DFT results

We ran HSE06 hybrid DFT on an interstitial W atom (W_i) in monoclinic hafnium(IV) oxide in P21/c (charge -1, spin 1/2, about C1 symmetry, nucleus: O with 3 Hf at 2.13 to 2.21 Å and 1 W at 2.14 Å, 2.14 Å from the atom with the most spin) and found that its isotropic ¹⁷O HFCC is 0.07 MHz, its A_dip(¹⁷O) (A∥ = A_iso + 2A_dip) is -3.85 MHz, its Voronoi atomic spin population ρ is 0.033 electrons and its spin-up minus spin-down p occupation in the atom's PAW sphere is 0.007 electrons. We ran DD-PBE0 on HSE06 geometries on B on the Si site neighboring an O-site vacancy (BSi–VO) in quartz (silicon(IV) oxide) in P3221 (charge 0, spin 1/2, about C1 symmetry, nucleus: O with 1 B at 1.36 Å and 1 Si at 1.61 Å, 3.95 Å from the atom with the most spin) and found that its isotropic ¹⁷O HFCC is -3.57 MHz, its A_dip(¹⁷O) (A∥ = A_iso + 2A_dip) is -1.04 MHz, its ¹⁷O nuclear quadrupole coupling e²Qq/h is -6.49 MHz and its Voronoi atomic spin population ρ is 0.013 electrons.